compound	space group	case	functional	result
CrSc2H6	Fm-3m	-	HSE06	lattice constant a 6.508 Å; density 3.565 g/cm³; mean distance to the nearest neighbour 1.818 Å; shortest distance between two atoms 1.680 Å
ScY2Te2	P4/mbm	-	r²SCAN	lattice constant a 8.118 Å; lattice constant c 4.034 Å
Sn2In2AgAu7	C2/m	gallium replacing tin (GaSn), site fraction 1/4	GGA-PBEsol	lattice constant a 5.520 Å; lattice constant b 5.520 Å; lattice constant c 17.25 Å; mean distance from the doped site to its 5 nearest neighbours 2.782 Å; change in volume per atom -1.073 %
Zr2TiSe6	P-3m1	Nb substituting for Zr, 1 in 8	r²SCAN+D3(BJ)	lattice constant a 3.683 Å; lattice constant c 18.33 Å; mean distance from the doped site to its 6 nearest neighbours 2.616 Å; change in volume per atom -1.580 %
Pd8SbP2	C2/m	silver replacing palladium (AgPd) (site 3 of 3), Ag doping level: 6.25%	r²SCAN	lattice constant a 7.421 Å; lattice constant b 10.85 Å; lattice constant c 4.395 Å; mean distance from the doped site to its 2 nearest neighbours 2.651 Å; change in volume per atom 1.131 %
Y4CSeS2	P2/m	iodine replacing sulfur (IS) (site 2 of 2), site fraction 1/8	r²SCAN	lattice constant a 6.755 Å; lattice constant b 3.852 Å; lattice constant c 6.928 Å; mean distance from the doped site to its 6 nearest neighbours 3.150 Å; change in volume per atom 2.264 %
NiSc7Br12	R-3	-	r²SCAN	lattice constant a 13.93 Å; lattice constant c 9.517 Å
V2AlC MAX phase	P63/mmc	O substituting for C, 1 in 8	r²SCAN	lattice constant a 2.880 Å; lattice constant c 13.12 Å; mean distance from the doped site to its 6 nearest neighbours 2.029 Å; change in volume per atom -0.192 %